Simulation summary

Crystal; Symmetry; Theory; Average volume per atom [Å³ per atom]
ScPb2TaO6; P4/mmm; r²SCAN; 13.5